unsupported 8-cation-layer Hf0.5Zr0.5O2 (110) slab cleaved from the tetragonal P42/nmc phase, cations ordered in alternating Hf and Zr planes, 2 H2O added to each face of the 26 Å² surface cell, Miller indices for a 3.6 × 3.6 × 5.2 Å cell
functional: HSE06 on r2SCAN+rVV10 geometries
remark: the same calculation in r2SCAN+rVV10 missed its lab check; it may have no barrier to the lower form; only metastable
surface energy (mean of both faces, relative to the crystal and free H2O at 0 K): -0.13 J/m²
energy change from the bare film (per H2O taken up, negative if favorable): -1.438 eV

a free-standing (100) film of 2 cation layers cut from polar orthorhombic (Pca21) HfO2, polar axis c, with 2 × (O replaced by 2 F) on each face per 25 Å² cell
functional: HSE06 on r2SCAN+rVV10 geometries
remark: not checked against measurements
surface energy (mean of both faces, relative to the crystal and free HF and H2O at 0 K): -1.08 J/m²
energy relative to the bulk monoclinic (P21/c) phase and free HF and H2O at 0 K: -777.7 meV per cation
energy of the crystal that it was cut from relative to the bulk monoclinic (P21/c) phase: 72.4 meV per cation
magnitude of the difference between its faces' vacuum levels: 0.01 eV

freestanding (211)-oriented antipolar Pbca ZrO2 thin film with a thickness of 5 cation layers, reference cell for hkl: 10.1 × 5.3 × 5.1 Å, adsorbate loading per face: 8 H2O per 91 Å²
functional: PBEsol on r2SCAN+rVV10 geometries
remark: the same calculation in r2SCAN+rVV10 missed its lab check
surface energy (mean of both faces, relative to the crystal and free H2O at 0 K): -0.37 J/m²
energy change from the bare film (per H2O taken up, negative if favorable): -1.108 eV